DFT results

Crystal  Case  Method  Remark  ⁶⁷Zn NMR quadrupolar coupling parameter C_Q [MHz]
amorphous InGaZnO4 (cooled at 3 K/ps)  Zn atom (bonded to 5 O at 1.94 to 2.32 Å), defect-free, quenched sample 5  HSE06 on r2SCAN geometries  such values missed their lab check; a learned potential made the glass  -15.4